Calculated properties

According to ωB97M-V/SMD//B3LYP-D4, the intermediate in the aqueous cleavage of the Zr-N bond of ZrF3-NHZr(OH)3 (a cluster model of the oxidised surface of a nitride of Zr) by HF (3 further explicit waters, etchant at 1 mol/L, a path on which the metal first binds the new group; at this point: with the bond whole and a new group other than water on the metal) has a WBI(Zr–N_leaving) of 0.44, an intrinsic atomic orbital partial charge on the central zirconium atom of 1.89 e, a net atomic charge of the leaving N from IAO population analysis of -0.99 e and a Zr-O Wiberg bond order (new bond) of 0.35.
According to ωB97M-V/SMD//B3LYP-D4, the second transition state in the aqueous cleavage of the Zr-N bond of Zr(OH)3-NHZr(OH)3 (a cluster model of the oxidised surface of a nitride of Zr) by H2O2 (keeping its O-O bond) (3 further explicit waters, etchant at 1 mol/L, a path on which the metal first binds the new group; at this point: 2 H transfers) has a WBI(Zr–N_leaving) of 0.38, an intrinsic atomic orbital partial charge on the central zirconium atom of 1.72 e and a net atomic charge of the leaving N from IAO population analysis of -0.97 e.
At the ωB97M-V/SMD//B3LYP-D4 level, the first transition state in the aqueous cleavage of the Zr-N bond of Zr(OH)3-NHZr(OH)3 (a cluster model of the oxidised surface of a nitride of Zr) by HCl (3 further explicit waters, etchant at 1 mol/L, its parts already together, a path on which the metal first binds the new group; at this point: Zr-Cl forms) shows a WBI(Zr–N_leaving) of 0.53, an intrinsic atomic orbital partial charge on the central zirconium atom of 1.75 e, a net atomic charge of the leaving N from IAO population analysis of -0.96 e and a Zr-Cl WBO (bond being formed) of 0.10.
At the ωB97M-V/SMD//B3LYP-D4 level, the second transition state in the aqueous cleavage of the Zr-N bond of Zr(OH)3-NH2 (a cluster model of the oxidised surface of a nitride of Zr) by HCl (3 further explicit waters, etchant at 1 mol/L, its parts already together, a path on which the metal first binds the new group; at this point: Zr-N breaks) shows a WBI(Zr–N_leaving) of 0.07, an intrinsic atomic orbital partial charge on the central zirconium atom of 1.66 e and a net atomic charge of the leaving N from IAO population analysis of -0.84 e.
According to ωB97M-V/SMD//B3LYP-D4, the first intermediate in the aqueous cleavage of the Zr-N bond of ZrF3-NHZr(OH)3 (a cluster model of the oxidised surface of a nitride of Zr) by H2O2 (keeping its O-O bond) (3 further explicit waters, etchant at 1 mol/L, a path on which the metal first binds the new group; at this point: with the bond whole and a new group other than water on the metal) has a WBI(Zr–N_leaving) of 0.41, an intrinsic atomic orbital partial charge on the central zirconium atom of 1.84 e and a net atomic charge of the leaving N from IAO population analysis of -0.98 e.